Simulation summary

| Formula | System | Functional | Remark | Core-level Al 2p3/2 binding-energy shift (relative to the substrate's own line) [eV] |
|---|---|---|---|---|
| bare amorphous Al2O3 | surface Al atom (bonded to 3 O, and to S of the adsorbate; 0.2 Å below the adsorbate-free surface's top heavy atom) beside intact adsorbed EtSH, coverage 0.90 per nm² | HSE06 ΔSCF on r2SCAN+rVV10 geometries | its lab check passed, but had no case like this; one small patch, and a learned potential made the glass; at best metastable, as a reacted form is lower | -0.67 |